Computed values

| formula | space group | functional | remark | formation energy from the elements [eV atom⁻¹] |
|---|---|---|---|---|
| Zn2PI | P3m1, no. 156 | PET-OMat-S (machine-learned potential) | - | -0.36 |
| W2MoSi6 | Fmmm | rVV10 | doubtful: it includes the strain energy of another functional's geometry | -0.23 |